formula	space group	theory	remark	result	observed
strontium beryllium oxide (Sr2BeO3)	Cmce, no. 64	hybrid DFT (HSE06)	-	calculated minimum direct energy gap 5.67 eV	-
Cd2P2Se6	C2/m, no. 12	hybrid DFT (HSE06)	-	calculated minimum direct energy gap 2.49 eV; calculated band gap with SOC 2.05 eV	Cd2P2Se6 (rhombohedral, R-3): band gap = 2.28 eV
erbium copper tungsten oxide (ErCuW2O8)	P-1, no. 2	hybrid DFT (HSE06)	4f levels left out	calculated minimum direct energy gap 2.54 eV; calculated band gap with SOC 2.30 eV	-
orthorhombic FeSi2	-	hybrid DFT (HSE06)	-	calculated minimum direct energy gap 1.69 eV	smallest direct gap = 0.85 eV (β)